With r2SCAN, we obtain for orthorhombic Sr3In2Sn2 (010) (Immm) (9.8-Å-thick slab) a mean distance to the nearest neighbour of 3.081 Å, a distance between the film's outermost nuclei of 7.522 Å and a shortest distance between two atoms of 2.795 Å.
Calculations on monoclinic Mg3Au2Zn4 (010) (C2/m) (8.5-Å-thick slab) with r2SCAN yield a mean distance to the nearest neighbour of 2.617 Å, a distance between the film's outermost nuclei of 6.567 Å and a shortest distance between two atoms of 2.436 Å.
Calculations on the (100) surface of SrIr2In2 (I4/mmm) (4.5 Å film) with r2SCAN yield a mean distance to the nearest neighbour of 2.652 Å, a distance between the film's outermost nuclei of 2.462 Å and a shortest distance between two atoms of 2.392 Å.
With r2SCAN, we obtain for monoclinic PdGeBi (100) (C2/m) (17.5-Å-thick slab) a mean distance to the nearest neighbour of 2.618 Å, a distance between the film's outermost nuclei of 15.08 Å and a shortest distance between two atoms of 2.503 Å.